Computed values

## Si<sub>0.95</sub>Al<sub>0.05</sub>O<sub>0.75</sub>N<sub>0.82</sub> glass
r2SCAN+rVV10 results
remark: a learned potential made the glass
high-frequency dielectric constant: 3.20
static dielectric constant: 6.42

## Mo<sub>38</sub>Si<sub>31</sub>W<sub>18</sub>Ni<sub>13</sub> glass
r²SCAN results
remark: a learned potential made the glass
300 K resistivity by the Kubo-Greenwood (KG) method: 184 uOhm cm

## O<sub>60</sub>Y<sub>40</sub> glass, Zn substituting for Y (Zn<sub>Y</sub>), site average, E<sub>F</sub> = 0 at the VBM, chemical potentials from bulk hcp Zn and hcp Y
r²SCAN results
remark: the same calculation in HSE06 failed its lab check; a learned potential made the glass
ΔE<sub>f</sub> (charge state 0): 7.01 eV
ΔE<sub>f</sub> (charge state -1): 7.26 eV

## amorphous Ge25As17Se44Te14
r2SCAN+rVV10 results
remark: a learned potential made the glass
harmonic lattice specific heat C<sub>V</sub> at 500 K: 0.293 J g⁻¹ K⁻¹
harmonic lattice specific heat C<sub>V</sub> at 600 K: 0.295 J g⁻¹ K⁻¹

## amorphous Ge31Sb7Se62
r2SCAN+rVV10 results
remark: a learned potential made the glass
mean Born effective charge of germanium: 2.30 e
mean Born effective charge of antimony: 2.69 e
mean Born effective charge of selenium: -1.46 e

## Al<sub>2</sub>O<sub>3</sub>-SiO<sub>2</sub>-TiO<sub>2</sub>-Y<sub>2</sub>O<sub>3</sub> glass (molar ratio 24:37.3:29.3:9.3)
r2SCAN+rVV10 results
remark: a learned potential made the glass
density (d): 3.397 g/cm3
Young's modulus: 107.494 GPa
cation coordination number (mean): 4.921
average bond length: 1.900 Å
formation energy E<sub>f</sub>: -3.247 eV/atom

## Si<sub>0.63</sub>La<sub>0.32</sub>Ti<sub>0.05</sub>O<sub>1.02</sub>N<sub>0.55</sub> glass
r²SCAN results
remark: a learned potential made the glass
energy of formation: -2.505 eV/atom

## Al<sub>0.62</sub>Hf<sub>0.38</sub>O<sub>1.25</sub>N<sub>0.29</sub> glass
r2SCAN+rVV10 results
remark: a learned potential made the glass; this method failed its lab check; its conductivities tend to be low
AF thermal conductivity at 600 K: 1.12 W m-1 K-1

## TiO<sub>2</sub>-Nb<sub>2</sub>O<sub>5</sub>-Ta<sub>2</sub>O<sub>5</sub> glass (molar ratio 85.1:11.5:3.4)
r2SCAN+rVV10 results
remark: a learned potential made the glass
harmonic lattice specific heat C<sub>V</sub> at 100 K: 0.214 J g⁻¹ K⁻¹
harmonic lattice specific heat C<sub>V</sub> at 150 K: 0.343 J g⁻¹ K⁻¹
harmonic lattice specific heat C<sub>V</sub> at 200 K: 0.445 J g⁻¹ K⁻¹
harmonic lattice specific heat C<sub>V</sub> at 250 K: 0.522 J g⁻¹ K⁻¹
harmonic lattice specific heat C<sub>V</sub> at 300 K: 0.578 J g⁻¹ K⁻¹
harmonic lattice specific heat C<sub>V</sub> at 400 K: 0.652 J g⁻¹ K⁻¹

## HfO<sub>2</sub>-ZrO<sub>2</sub>-Sc<sub>2</sub>O<sub>3</sub> glass (molar ratio 49.5:40.7:9.9)
r2SCAN+rVV10 results
remark: a learned potential made the glass; this method failed its lab check; its conductivities tend to be low
Allen–Feldman thermal conductivity κ<sub>AF</sub> at 300 K: 0.945 W m-1 K-1
thermal diffusivity D at T = 300 K: 0.361 mm²/s

## Nb<sub>28.57</sub>O<sub>71.43</sub> glass, O vacancy (V<sub>O</sub>), mean value for the sites sampled
HSE06 results
remark: this method missed its lab check; a learned potential made the glass; only 1 of 6 sites gave a value
ε<sub>vert</sub>(-2→-1) − E<sub>VBM</sub>: 3.41 eV
vertical charge transition level below the CBM, charge -2 to -1: 0.89 eV

## Te<sub>75</sub>As<sub>14</sub>Sn<sub>11</sub> glass
r2SCAN+rVV10 results
remark: a learned potential made the glass; this method failed its lab check; its conductivities tend to be low
AF thermal conductivity at 100 K: 0.136 W m-1 K-1
AF thermal conductivity at 150 K: 0.140 W m-1 K-1
AF thermal conductivity at 200 K: 0.142 W m-1 K-1
AF thermal conductivity at 250 K: 0.143 W m-1 K-1
AF thermal conductivity at 400 K: 0.144 W m-1 K-1
AF thermal conductivity at 500 K: 0.144 W m-1 K-1

## Se<sub>83</sub>Ge<sub>9</sub>S<sub>8</sub> glass
r2SCAN+rVV10 results
remark: a learned potential made the glass; this method failed its lab check; its conductivities tend to be low
Allen–Feldman thermal conductivity κ<sub>AF</sub> at 300 K: 0.124 W m-1 K-1
thermal diffusivity D at T = 300 K: 0.0981 mm²/s

## amorphous Hf55Si45 oxide
r2SCAN with HSE06's shift results
remark: a learned potential made the glass
calculated optical band gap E<sub>g</sub> from the Tauc plot: 5.902 eV
n at 633 nm: 1.803

## Ge<sub>33.33</sub>O<sub>66.67</sub> glass, P substituting for O (P<sub>O</sub>)
HSE06 results
remark: this method missed its lab check; a learned potential made the glass; often inside a band
standard deviation over sites of the vertical charge transition level above the VBM, charge 0 to -1: 0.26 eV

## SnO<sub>2</sub>-Ga<sub>2</sub>O<sub>3</sub>-In<sub>2</sub>O<sub>3</sub> glass (22.2 mol% Ga<sub>2</sub>O<sub>3</sub> and 4.4 mol% In<sub>2</sub>O<sub>3</sub>, balance SnO<sub>2</sub>)
r2SCAN+rVV10 results
remark: a learned potential made the glass; this method failed its lab check; its conductivities tend to be low
AF thermal conductivity at 100 K: 0.441 W m-1 K-1
AF thermal conductivity at 150 K: 0.596 W m-1 K-1
AF thermal conductivity at 200 K: 0.704 W m-1 K-1
AF thermal conductivity at 250 K: 0.779 W m-1 K-1
AF thermal conductivity at 400 K: 0.899 W m-1 K-1
AF thermal conductivity at 500 K: 0.936 W m-1 K-1

## Zr<sub>61</sub>Si<sub>39</sub> glass
r²SCAN results
remark: a learned potential made the glass
harmonic lattice specific heat C<sub>V</sub> at 100 K: 0.202 J g⁻¹ K⁻¹
harmonic lattice specific heat C<sub>V</sub> at 150 K: 0.270 J g⁻¹ K⁻¹
harmonic lattice specific heat C<sub>V</sub> at 200 K: 0.307 J g⁻¹ K⁻¹
harmonic lattice specific heat C<sub>V</sub> at 250 K: 0.328 J g⁻¹ K⁻¹
harmonic lattice specific heat C<sub>V</sub> at 300 K: 0.341 J g⁻¹ K⁻¹
harmonic lattice specific heat C<sub>V</sub> at 400 K: 0.355 J g⁻¹ K⁻¹

## SiO<sub>2</sub>-Al<sub>2</sub>O<sub>3</sub> glass (molar ratio 68.4:31.6)
r2SCAN+rVV10 results
remark: a learned potential made the glass; this method failed its lab check; its conductivities tend to be low
Allen–Feldman thermal conductivity κ<sub>AF</sub> at 300 K: 0.997 W m-1 K-1
thermal diffusivity D at T = 300 K: 0.507 mm²/s

## Ge<sub>43</sub>Te<sub>30</sub>Si<sub>27</sub> glass
r2SCAN with HSE06's shift results
remark: a learned potential made the glass; this method failed a lab check: Tauc gap, between like materials
calculated optical band gap E<sub>g</sub> from the Tauc plot: 0.619 eV

## Se<sub>68</sub>In<sub>17</sub>Ge<sub>15</sub> glass
r2SCAN+rVV10 results
remark: a learned potential made the glass; this method failed its lab check; its conductivities tend to be low
AF thermal conductivity at 600 K: 0.157 W m-1 K-1

## amorphous Si90Li5Ti5 oxide
r²SCAN results
remark: a learned potential made the glass
static dielectric constant: 4.350

## amorphous Si65Sr18Mg17 oxynitride with 10% N
a learned potential results
mass per unit volume: 2.939 g/cm3
total atomic number density: 72.237 atoms/nm³
mean coordination number (CN) of cations: 4.654

## W<sub>80</sub>Cu<sub>15</sub>P<sub>5</sub> glass
r²SCAN results
remark: a learned potential made the glass
mass per unit volume: 16.9 g/cm3

## Ni<sub>72</sub>W<sub>22</sub>Cu<sub>6</sub> glass
r²SCAN results
remark: a learned potential made the glass
density (d): 12.180 g/cm3
average coordination number Z: 12.328
average bond length: 2.546 Å
formation energy E<sub>f</sub>: 0.129 eV/atom